We ran LDA on a neutral Se vacancy in CuHg2GaSe4 (I-42m) (32-atom cell, from the pure elements) (remark: doubtful: it includes the strain energy of another functional's geometry) and found that its formation enthalpy is 2.78 eV.
We ran PET-OMAD-S (machine-learned potential) on a neutral As<sub>In</sub> center (site 6 of 6) in In<sub>6</sub>NAs<sub>5</sub> (P3m1, trigonal) (36-atom cell, from the pure elements) and found that its formation enthalpy is 1.38 eV.
We ran SevenNet-l3i5+D3(BJ) (machine-learned potential) on a neutral Sn<sub>Cd</sub> center in Ag<sub>2</sub>CdSnSe<sub>4</sub> (Pm, monoclinic) (32-atom cell, from the pure elements) and found that its formation enthalpy is -0.14 eV.
We ran SOGGA on a neutral C vacancy (site 6 of 8) in TaSiC2 (R3m) (48-atom cell, from the pure elements) (remark: doubtful: it includes the strain energy of another functional's geometry) and found that its formation enthalpy is 0.47 eV.
When a neutral Hg vacancy in SrHgSn (Cmc21) (24-atom cell, from the pure elements) is calculated with HSE06 (remark: doubtful: it includes the strain energy of another functional's geometry), the formation enthalpy is 1.27 eV.
When a neutral V<sub>K</sub> center (site 1 of 2) in dipotassium diselenide (KSe) (P-62m, hexagonal) (36-atom cell, K-rich) is calculated with PBEsol, the formation enthalpy is 2.66 eV.
When a neutral Ti<sub>Hf</sub> center in HfTi<sub>3</sub>C<sub>2</sub> (P-3m1, trigonal) (36-atom cell, from the pure elements) is calculated with r²SCAN, the formation enthalpy is 0.06 eV.
When a neutral Al-on-Fe antisite in Fe2Al3 (I4/mmm) (25-atom cell, Fe-rich) is calculated with MACE-MPA-0 (machine-learned potential), the formation enthalpy is 1.47 eV.
When a neutral V<sub>O</sub> center in YbBi<sub>2</sub>O<sub>4</sub>Br (P4/mmm, tetragonal) (32-atom cell, from the pure elements) is calculated with SevenNet-l3i5 (machine-learned potential) (remark: doubtful: the result may have an error that comes from the set-up or the analysis), the formation enthalpy is -0.91 eV.
We ran optB88-vdW on a neutral V<sub>I</sub> center in Mn<sub>2</sub>Cl<sub>2</sub>BrI (Cm, monoclinic) (24-atom cell, from the pure elements) (remark: doubtful: it includes the strain energy of another functional's geometry) and found that its formation enthalpy is 3.04 eV.
We ran r2SCAN+SOC on a neutral Sc<sub>i</sub> center in Sc<sub>8</sub>Ta (I4/mmm, tetragonal) (27-atom cell, Ta-rich) (remark: doubtful: it includes the strain energy of another functional's geometry) and found that its formation enthalpy is 2.33 eV.
We ran PBEsol on a neutral P<sub>B</sub> center (site 1 of 4) in B<sub>4</sub>P<sub>3</sub>As (P3m1, trigonal) (32-atom cell, from the pure elements) (remark: doubtful) and found that its formation enthalpy is 2.96 eV.
We ran r2SCAN-L on a neutral V<sub>Pt</sub> center in Pt<sub>2</sub>B (Fddd, orthorhombic) (24-atom cell, B-rich) (remark: doubtful: it includes the strain energy of another functional's geometry) and found that its formation enthalpy is 0.94 eV.
When a neutral V<sub>Co</sub> center in CaCo<sub>3</sub>B<sub>2</sub> (P6/mmm, hexagonal) (36-atom cell, from the pure elements) is calculated with r2SCAN+rVV10, the formation enthalpy is 2.20 eV.
We ran vdW-DF3-opt1 on a neutral Ta<sub>i</sub> center in TaW<sub>3</sub>S<sub>4</sub>Se<sub>4</sub> (Imm2, orthorhombic) (24-atom cell, from the pure elements) (remark: doubtful: it includes the strain energy of another functional's geometry) and found that its formation enthalpy is 1.01 eV.
We ran N12 on a neutral Cl<sub>i</sub> center in RbScIn<sub>2</sub>Cl<sub>6</sub> (R3, rhombohedral) (30-atom cell, from the pure elements) (remark: doubtful: it includes the strain energy of another functional's geometry) and found that its formation enthalpy is -0.04 eV.
When a neutral V<sub>Ba</sub> center (6-fold site) in barium thiosilicate (Ba<sub>2</sub>SiS<sub>4</sub>) (Ama2, orthorhombic) (28-atom cell, from the pure elements) is calculated with WC (remark: doubtful: it includes the strain energy of another functional's geometry), the formation enthalpy is 7.43 eV.
When a neutral C<sub>i</sub> center in Ti<sub>3</sub>GeN (Cmcm, orthorhombic) (30-atom cell, from the pure elements) is calculated with MACE-MPA-0 (machine-learned potential), the formation enthalpy is 1.26 eV.
When a neutral Pt vacancy (site 2 of 2) in Rb2Pt3S4 (Fmmm) (36-atom cell, from the pure elements) is calculated with HSE06 (remark: doubtful: it includes the strain energy of another functional's geometry), the formation enthalpy is 2.85 eV.
When a neutral V<sub>Sn</sub> center (site 2 of 2) in SnSi<sub>5</sub> (P3m1, trigonal) (36-atom cell, Sn-rich) is calculated with r²SCAN (remark: doubtful: a label or description may not fit the structure that was computed), the formation enthalpy is 0.98 eV.
When a neutral Va<sub>V</sub> center (site 2 of 2) in V<sub>5</sub>MnSi<sub>2</sub> (P-4m2, tetragonal) (32-atom cell, from the pure elements) is calculated with r²SCAN, the formation enthalpy is 3.00 eV.
When a neutral Zr<sub>Pd</sub> center in ZrPdIn<sub>5</sub> (P4/mmm, tetragonal) (28-atom cell, from the pure elements) is calculated with HSE06 (remark: doubtful: it includes the strain energy of another functional's geometry), the formation enthalpy is 1.92 eV.
We ran HSE06+D3(BJ) on a neutral V<sub>Ti</sub> center in titanium ditelluride (TiTe<sub>2</sub>) (R-3m, rhombohedral) (36-atom cell, Ti-rich) (remark: doubtful: it includes the strain energy of another functional's geometry) and found that its formation enthalpy is 4.40 eV.
When a neutral Fe vacancy in FeCoPt2 (I4/mmm) (32-atom cell, from the pure elements) is calculated with PBEsol, the formation enthalpy is 2.00 eV.
When a neutral W<sub>i</sub> center in ditungsten trinitride (W<sub>2</sub>N<sub>3</sub>) (Cm, monoclinic) (30-atom cell, W-rich) is calculated with r2SCAN+SOC (remark: doubtful: it includes the strain energy of another functional's geometry), the formation enthalpy is 2.09 eV.
When a neutral V<sub>N</sub> center (next to 3 Hf and 3 Zr) in Hf<sub>3</sub>ZrC<sub>3</sub>N (Cm, monoclinic) (48-atom cell, from the pure elements) is calculated with PET-MAD-S 1.6 (machine-learned potential), the formation enthalpy is 3.59 eV.
When a neutral V<sub>W</sub> center (site 2 of 3) in W<sub>7</sub>Mo (R-3m, rhombohedral) (32-atom cell, Mo-rich) is calculated with PBEsol (remark: doubtful), the formation enthalpy is 3.28 eV.
We ran r²SCAN on a neutral V<sub>La</sub> center (12-fold site) in LaAuAl (Imm2, orthorhombic) (24-atom cell, from the pure elements) and found that its formation enthalpy is 3.13 eV.
When a neutral Zn-on-Si antisite in Zn2SnSiN4 (I-4) (40-atom cell, from the pure elements) is calculated with PET-OMat-S+D3(BJ) (machine-learned potential), the formation enthalpy is 6.05 eV.
We ran PBEsol on a neutral V<sub>Pd</sub> center (site 4 of 5) in Mn<sub>3</sub>Pd<sub>12</sub>Sb (P4/mmm, tetragonal) (32-atom cell, from the pure elements) and found that its formation enthalpy is 1.68 eV.
We ran PBEsol on a neutral V<sub>Al</sub> center (site 1 of 2) in thiogallate-type cadmium thioaluminate (35-atom cell, from the pure elements) and found that its formation enthalpy is 5.65 eV.
We ran r²SCAN on a neutral Cr interstitial in TlCrC2O6 (R-3) (30-atom cell, from the pure elements) and found that its formation enthalpy is 2.59 eV.